Calculated properties

non-crystalline In-Zn oxide of metal composition In:Zn = 5:1, O atom (bonded to 3 In and 1 Zn; to 2 In and 1 Zn without the defect; 2.69 Å from the defect) at an O vacancy (charge +2; the missing O was bonded to 2 In and 1 Zn; nearest metals Zn at 2.3 Å, In at 2.5 Å, In at 2.9 Å, Zn at 3.2 Å and In at 3.2 Å)
functional: HSE06 on r2SCAN geometries
remark: such values missed their lab check; a learned potential made the glass
oxygen-17 quadrupolar coupling C_Q: -3.99 MHz

diffusion of the pair of substitutional Ti and a vacancy on Si sites along the (112)[1-10] symmetric tilt grain boundary in C11b WSi2
functional: RPBE
remark: not checked against measurements
defect formation energy at the boundary minus that of the same defect in bulk WSi2: -1.92 eV

wurtzite gallium nitride [P63mc, no. 186], B_Ga-V_Ga associate, charge-state-specific ground-state geometry
functional: r²SCAN
remark: not checked against measurements
P_min (q = -2, EF at VBM), lowest principal value of the elastic dipole tensor Pij (P > 0 for expansion): -16.1 eV
P2 (principal elastic dipole components ordered P1 ≤ P2 ≤ P3, positive = expansive), q = -2, EF = E_VBM: -10.9 eV
largest eigenvalue of the defect force-dipole tensor at charge -2, with the Fermi level at the valence band edge (positive when the defect expands the lattice): -9.9 eV

α-cristobalite SiO2(101) surface with 4.9 single silanol groups/nm², reaction O-H* + InMe2(dmp) → O-InMe(dmp)* + CH4 (first ligand exchange; dmp = 3-dimethylaminopropyl), lateral cell size 1.63 nm²
functional: HSE06-D3(BJ)//r2SCAN+rVV10
remark: not checked against measurements
binding energy of the reactant to the surface (negative if bound): -0.90 eV
reaction energy from separated reactants to separated products: -1.73 eV
reaction energy ΔE at the best site sampled, with reactants and products at infinite separation: -1.99 eV
pre-desorption reaction energy E_rxn (vs. separated reactants): -1.46 eV

monoclinic zirconia, Si_Zr-Ta_Zr associate, charge 0, spin 1/2, about C1 symmetry, nucleus: O with 1 Si at 1.69 Å and 2 Zr at 2.13 to 2.18 Å, 1.69 Å from the atom with the most spin
functional: HSE
remark: this charge is never the stable one
site-projected net spin of p character (PAW sphere): 0.037 electrons

surface-hydroxylated α-Al2O3(0001) with bridge-bonded OH at an areal density of 15.3 nm⁻², band of the O-H stretch of OH bonded to two Al (the lower in wavenumber of 2 such; 2 modes per cell) at the reacting site before the step O-H* + HfBr4 → O-HfBr3* + HBr, A_cell = 1.4 nm²
functional: r2SCAN+rVV10
average length of the stretching bonds: 0.961 Å
Cartesian harmonic force constant k coupling the two atoms along their bond: 49.2 eV/Å²

diamond cubic silicon [Fd-3m, no. 227], Al_Si-Al_Si associate, total magnetization (μB): 1 for q = -1, 0 for q = -2
functional: HISS
remark: the pair isn't bound at some charges; such values missed their lab check
reorganisation energy λ for q = -1, starting at the q = -2 equilibrium geometry: 0.21 eV
dimensionless Huang–Rhys coupling constant S for the defect relaxing in charge state -1 from its charge -2 geometry: 7.0
effective phonon energy ħΩ in charge state -1, along the -1/-2 configuration coordinate: 31 meV
reorganisation energy λ for q = -2, starting at the q = -1 equilibrium geometry: 0.22 eV
dimensionless Huang–Rhys coupling constant S for the defect relaxing in charge state -2 from its charge -1 geometry: 6.3
effective phonon energy ħΩ in charge state -2, along the -1/-2 configuration coordinate: 35 meV

platinum dialuminide [Fm-3m, no. 225], Ni dissolved, Δμi ≤ 0 and vacancy E_f ≥ 0 as the only bounds on the rich limits, no limits from other compounds
functional: optB86b-vdW on r2SCAN geometries
remark: the same calculation in r2SCAN missed its lab check
equilibrium activation energy for diffusion by the Al vacancy mechanism, relative to its most stable site (Pt-rich limit): 1.89 eV
equilibrium activation energy Q for diffusion via Al vacancies in the Al-rich limit, measured from its lowest-energy site: 5.91 eV

clean m-HfO2(001), surface Hf atom (bonded to 5 O, and to F of the adsorbate; 0.8 Å below the adsorbate-free surface's top heavy atom) beside intact adsorbed XeF2, 0.95 nm⁻² coverage
functional: r2SCAN+rVV10
remark: the surface is metastable, as it has a lower form; at best metastable, as a reacted form is lower
d_min(Hf–O): 1.95 Å
maximum bond distance r_max(Hf–O): 2.39 Å
surface–adsorbate Hf–F bond length: 2.22 Å

Mo substituting for Al at the Σ3 (112)[1-10] symmetric tilt grain boundary in L12 Al3Sc, substituting for Al 0.4 Å from the boundary plane, one solute atom per 1.64 nm²
functional: r²SCAN
remark: not checked against measurements; the solute relaxes over 1 Å off that site
segregation energy relative to a substitutional site in bulk Al3Sc (negative = favorable segregation): -0.82 eV

TS1 (SiH(GeH3)2-OH + HF, Si–O cleavage, SiGe cluster model, aq.), 3 further explicit waters, etchant at 1 mol/L, associative path; at this point: Si-F forms and 2 H transfers
functional: ωB97M-V/SMD//B3LYP-D4
bond order (Wiberg) of the Si–O linkage to the departing fragment: 0.56
partial charge on the central Si from IAO population analysis: 0.80 e
charge of the departing O atom in the intrinsic atomic orbital basis: -0.91 e
forming-bond Si–F Wiberg index: 0.28

β-Si3N4(0001) with 6.0 NH2 and 6.0 NH per nm², C atom (in C4H10O2Sb; bonded to 3 H and C; one of 2 alike) of the adsorbed product of the step N-H* + Sb(OEt)3 → N-Sb(OEt)2* + EtOH, coverage 0.67 per nm²
functional: r2SCAN on r2SCAN+rVV10 geometries
remark: the product may have lower forms
C Bader charge (ground state): 0.01 e
full span of initial-state C 1s XPS shifts within the set of like atoms (highest − lowest): 0.10 eV